Calculated properties

| compound | symmetry | functional | net spin moment [Bohr magnetons per atom] |
|---|---|---|---|
| KCuV2O6 (potassium copper vanadium oxide) | C2/c | DFT (r2SCAN) | 0.00 |